With PBEsol+D3(BJ), we obtain for the (10-11) surface of hexagonal La2O2S (space group P-3m1) (9.3 Å film) a theoretical lowest direct bandgap of 2.921 eV.
Calculations on Pb$_5$S$_4$Se (space group C2/m, no. 12) with r²SCAN (remark: doubtful) yield a m$_h$* (harmonic average over directions) of 0.148 m_0.